First-principles data

Task: estimate the binary-encounter-Bethe (BEB) theory on Hartree-Fock orbitals with an ωB97M-V threshold result for gaseous Zr(NH2)3(NMe2) (name: triamido(dimethylamido)zirconium) (remark: not checked against measurements; Hartree-Fock's electronic state may differ from DFT's).
Answer: σ<sub>ion</sub> (total, electron impact, 10 eV) 0.393 Å², σ<sub>ion</sub> (total, electron impact, 12 eV) 1.36 Å², σ<sub>ion</sub> (total, electron impact, 15 eV) 3.27 Å², σ<sub>ion</sub> (total, electron impact, 20 eV) 7.45 Å², σ<sub>ion</sub> (total, electron impact, 30 eV) 13.5 Å² and σ<sub>ion</sub> (total, electron impact, 50 eV) 18.7 Å²

Task: estimate the binary-encounter-Bethe (BEB) theory on Hartree-Fock orbitals with an ωB97M-V threshold result for gaseous Se(iPr)Cl (name: chloro(isopropyl)selenium) (remark: not checked against measurements).
Answer: σ<sub>ion</sub> (total, electron impact, 10 eV) 0.350 Å², σ<sub>ion</sub> (total, electron impact, 12 eV) 0.927 Å², σ<sub>ion</sub> (total, electron impact, 15 eV) 2.41 Å², σ<sub>ion</sub> (total, electron impact, 20 eV) 5.86 Å², σ<sub>ion</sub> (total, electron impact, 30 eV) 10.7 Å² and σ<sub>ion</sub> (total, electron impact, 50 eV) 14.5 Å²